formula  space group  system  functional  remark  result
SrMoNiP2  I-4m2  -  HISS  -  computed band gap 0.00 eV
La₂OS₂  Cmc2₁  (010) surface plane, 15.3 Å film  PBEsol+D3  doubtful: it includes the strain energy of another functional's geometry  surface energy 1.10 J/m²
Co₆V₇  R3̄m  (101̄1) surface plane, 11.9 Å film  r2SCAN  -  computed band gap 0.00 eV
SnInYBr₆  P312  (112̄0) surface plane, 14.8 Å film  r2SCAN  -  computed smallest direct gap 3.269 eV
Sn₆AuNi  R3̄  (101̄0) surface plane, 9.2 Å film  PBEsol  -  computed band gap 0.00 eV
AgSn2Bi  Cmcm  (001) surface, 4.3 Å film  GAM  -  density of states within about 0.2 eV of the Fermi level 0.436 states/eV per atom
La3PdSn3Ge2  P-62m  (10-10) surface, 13.2 Å film  PET-MAD-S 1.6 (machine-learned potential)  -  surface energy 0.73 J/m²
ScYAsSe  R3m  neutral Y vacancy, 52-atom cell, from the pure elements  optB86b-vdW  doubtful: it includes the strain energy of another functional's geometry  formation energy 2.79 eV
Ti3MoGa2  P4/mmm  Al substituting for Ga, 1 in 8  PBEsol  -  substitution energy 0.27 eV
KNO2  P21/c  (001) surface, 16.8 Å film  LDA  -  electron affinity 2.73 eV
AlRh₂Ti  I4/mmm  (100) surface plane, 4.1 Å film  r2SCAN  -  density of states within about 0.2 eV of the Fermi level 0.744 states/eV per atom
ordered Hf₁.₅Zr₀.₅NbN₃  P6̄m2  neutral Hf vacancy (site 1 of 2), 48-atom cell, from the pure elements  r²SCAN+SOC  -  formation energy 2.32 eV